{"compound": "Ir2SnTe6", "space_group": "C2/m", "method": "r2SCAN+rVV10", "ε2 at 3 eV excluding the intraband (Drude) term": 17, "ε2 at 5 eV excluding the intraband (Drude) term": 8.3}
{"compound": "RhCo4Fe3", "space_group": "P4/mmm", "method": "DFT (r2SCAN)", "ε2 at 0.5 eV excluding the intraband (Drude) term": 61, "ε2 at 0.75 eV excluding the intraband (Drude) term": 36, "ε2 at 1 eV excluding the intraband (Drude) term": 34, "ε2 at 1.25 eV excluding the intraband (Drude) term": 25, "ε2 at 1.5 eV excluding the intraband (Drude) term": 22, "ε2 at 2 eV excluding the intraband (Drude) term": 22}
{"compound": "Al2PtZr", "space_group": "Cmcm", "method": "DFT (r2SCAN)", "ε2 at 0.5 eV excluding the intraband (Drude) term": 22, "ε2 at 0.75 eV excluding the intraband (Drude) term": 21, "ε2 at 1 eV excluding the intraband (Drude) term": 20, "ε2 at 1.25 eV excluding the intraband (Drude) term": 28, "ε2 at 1.5 eV excluding the intraband (Drude) term": 31, "ε2 at 2 eV excluding the intraband (Drude) term": 24}
{"compound": "TiS", "space_group": "P-6m2", "method": "DFT (r2SCAN)", "ε2 at 3 eV excluding the intraband (Drude) term": 10, "ε2 at 5 eV excluding the intraband (Drude) term": 8.5}
{"compound": "Ca2Ga2Sn", "space_group": "Cmmm", "method": "DFT (r2SCAN)", "ε2 at 3 eV excluding the intraband (Drude) term": 12, "ε2 at 5 eV excluding the intraband (Drude) term": 5.5}
{"compound": "Ti6KS8", "space_group": "P-3", "method": "DFT (r2SCAN)", "ε2 at 0.5 eV excluding the intraband (Drude) term": 34, "ε2 at 0.75 eV excluding the intraband (Drude) term": 32, "ε2 at 1 eV excluding the intraband (Drude) term": 37, "ε2 at 1.25 eV excluding the intraband (Drude) term": 19, "ε2 at 1.5 eV excluding the intraband (Drude) term": 11, "ε2 at 2 eV excluding the intraband (Drude) term": 8.8}
{"compound": "Ti2TaAl", "space_group": "Cmcm", "method": "DFT (r2SCAN)", "ε2 at 3 eV excluding the intraband (Drude) term": 18, "ε2 at 5 eV excluding the intraband (Drude) term": 8.0}
{"compound": "Zn5ZrMg4", "space_group": "P4/mmm", "method": "DFT (r2SCAN)", "ε2 at 0.5 eV excluding the intraband (Drude) term": 122, "ε2 at 0.75 eV excluding the intraband (Drude) term": 96, "ε2 at 1 eV excluding the intraband (Drude) term": 66, "ε2 at 1.25 eV excluding the intraband (Drude) term": 45, "ε2 at 1.5 eV excluding the intraband (Drude) term": 39, "ε2 at 2 eV excluding the intraband (Drude) term": 23}
{"compound": "YLa2P3", "space_group": "P-3m1", "method": "r2SCAN+rVV10", "ε2 at 3 eV excluding the intraband (Drude) term": 8.1, "ε2 at 5 eV excluding the intraband (Drude) term": 8.2}
{"compound": "CoY2C", "space_group": "Immm", "method": "r2SCAN+rVV10", "ε2 at 3 eV excluding the intraband (Drude) term": 7.9, "ε2 at 5 eV excluding the intraband (Drude) term": 4.4}
{"compound": "Mg2CuGe", "space_group": "P21/m", "method": "DFT (r2SCAN)", "ε2 at 0.5 eV excluding the intraband (Drude) term": 54, "ε2 at 0.75 eV excluding the intraband (Drude) term": 43, "ε2 at 1 eV excluding the intraband (Drude) term": 30, "ε2 at 1.25 eV excluding the intraband (Drude) term": 23, "ε2 at 1.5 eV excluding the intraband (Drude) term": 18, "ε2 at 2 eV excluding the intraband (Drude) term": 20}
{"compound": "AlRh2Hf2", "space_group": "Immm", "method": "DFT (r2SCAN)", "ε2 at 3 eV excluding the intraband (Drude) term": 15, "ε2 at 5 eV excluding the intraband (Drude) term": 11}
{"compound": "Ga4Pd2NiCa", "space_group": "R-3m", "method": "DFT (r2SCAN)", "ε2 at 3 eV excluding the intraband (Drude) term": 9.9, "ε2 at 5 eV excluding the intraband (Drude) term": 6.0}
{"compound": "Sn2Ga3CuCa3", "space_group": "P-62m", "method": "DFT (r2SCAN)", "ε2 at 0.5 eV excluding the intraband (Drude) term": 8.5, "ε2 at 0.75 eV excluding the intraband (Drude) term": 27, "ε2 at 1 eV excluding the intraband (Drude) term": 61, "ε2 at 1.25 eV excluding the intraband (Drude) term": 40, "ε2 at 1.5 eV excluding the intraband (Drude) term": 25, "ε2 at 2 eV excluding the intraband (Drude) term": 29}
{"compound": "Sc4S3", "space_group": "Cmmm", "method": "DFT (r2SCAN)", "ε2 at 0.5 eV excluding the intraband (Drude) term": 50, "ε2 at 0.75 eV excluding the intraband (Drude) term": 40, "ε2 at 1 eV excluding the intraband (Drude) term": 34, "ε2 at 1.25 eV excluding the intraband (Drude) term": 26, "ε2 at 1.5 eV excluding the intraband (Drude) term": 18, "ε2 at 2 eV excluding the intraband (Drude) term": 13}
{"compound": "Pd4Cu3YO12", "space_group": "Im-3", "method": "r2SCAN+U", "ε2 at 3 eV excluding the intraband (Drude) term": 10, "ε2 at 5 eV excluding the intraband (Drude) term": 4.8}
{"compound": "Mn2FeGe", "space_group": "F-43m", "method": "DFT (r2SCAN)", "ε2 at 0.5 eV excluding the intraband (Drude) term": 70, "ε2 at 0.75 eV excluding the intraband (Drude) term": 44, "ε2 at 1 eV excluding the intraband (Drude) term": 30, "ε2 at 1.25 eV excluding the intraband (Drude) term": 26, "ε2 at 1.5 eV excluding the intraband (Drude) term": 22, "ε2 at 2 eV excluding the intraband (Drude) term": 23}
{"compound": "Sn3Pd4Sr2As", "space_group": "P-4m2", "method": "DFT (r2SCAN)", "ε2 at 0.5 eV excluding the intraband (Drude) term": 62, "ε2 at 0.75 eV excluding the intraband (Drude) term": 57, "ε2 at 1 eV excluding the intraband (Drude) term": 37, "ε2 at 1.25 eV excluding the intraband (Drude) term": 28, "ε2 at 1.5 eV excluding the intraband (Drude) term": 16, "ε2 at 2 eV excluding the intraband (Drude) term": 8.5}
{"compound": "Ag2SmSi2", "space_group": "I4/mmm", "method": "DFT (r2SCAN)", "ε2 at 3 eV excluding the intraband (Drude) term": 14, "ε2 at 5 eV excluding the intraband (Drude) term": 9.4}
{"compound": "ThHg2", "space_group": "P63/mmc", "method": "DFT (r2SCAN)", "ε2 at 0.5 eV excluding the intraband (Drude) term": 16, "ε2 at 0.75 eV excluding the intraband (Drude) term": 50, "ε2 at 1 eV excluding the intraband (Drude) term": 23, "ε2 at 1.25 eV excluding the intraband (Drude) term": 43, "ε2 at 1.5 eV excluding the intraband (Drude) term": 43, "ε2 at 2 eV excluding the intraband (Drude) term": 29}
{"compound": "ZnAu2La8", "space_group": "C2/m", "method": "DFT (r2SCAN)", "ε2 at 3 eV excluding the intraband (Drude) term": 8.3, "ε2 at 5 eV excluding the intraband (Drude) term": 4.8}
{"compound": "Co4YCaP4", "space_group": "P4/mmm", "method": "DFT (r2SCAN)", "ε2 at 0.5 eV excluding the intraband (Drude) term": 32, "ε2 at 0.75 eV excluding the intraband (Drude) term": 25, "ε2 at 1 eV excluding the intraband (Drude) term": 22, "ε2 at 1.25 eV excluding the intraband (Drude) term": 17, "ε2 at 1.5 eV excluding the intraband (Drude) term": 15, "ε2 at 2 eV excluding the intraband (Drude) term": 15}
{"compound": "Pt9La2Ba", "space_group": "R-3m", "method": "DFT (r2SCAN)", "ε2 at 0.5 eV excluding the intraband (Drude) term": 65, "ε2 at 0.75 eV excluding the intraband (Drude) term": 42, "ε2 at 1 eV excluding the intraband (Drude) term": 32, "ε2 at 1.25 eV excluding the intraband (Drude) term": 30, "ε2 at 1.5 eV excluding the intraband (Drude) term": 35, "ε2 at 2 eV excluding the intraband (Drude) term": 24}
{"compound": "FeY", "space_group": "P63/mmc", "method": "r2SCAN+rVV10", "ε2 at 3 eV excluding the intraband (Drude) term": 13, "ε2 at 5 eV excluding the intraband (Drude) term": 6.1}